Computed values

[r²SCAN] HfTiV2Si2 (Pmma): mass per unit volume = 7.03 g/cm3, E_compound − E_competing phases = 17 meV atom⁻¹, atomization energy per atom = 5.69 eV/atom, density of states at the Fermi level = 0.46 per eV per atom
[r²SCAN] Zn4GaAl5S12 (P1): mass per unit volume = 2.98 g/cm3, E_compound − E_competing phases = 45 meV atom⁻¹, atomization energy per atom = 3.91 eV/atom